According to DFT (r2SCAN), P4VW in Cm, monoclinic has a C44 of 149 GPa, a C55 of 134 GPa, a C66 of 118 GPa, a C15 of -2.3 GPa, a C25 of 6.4 GPa and a C35 of 2.6 GPa.
According to DFT (r2SCAN), BiNaO2 in C2/c, monoclinic has a C46 of 6.0 GPa.
At the DFT (r2SCAN) level, Al4BaO7 in Pnma, orthorhombic shows a C11 of 162 GPa, a C12 of 35.2 GPa, a C13 of 28.1 GPa, a C22 of 163 GPa, a C23 of 52.5 GPa and a C33 of 165 GPa.
At the DFT (r2SCAN) level, La3S8Y5 in R-3m, rhombohedral shows a C11 of 150 GPa, a C12 of 48.3 GPa, a C13 of 79.2 GPa, a C33 of 123 GPa, a C44 of 73.8 GPa and a C14 of -33.0 GPa.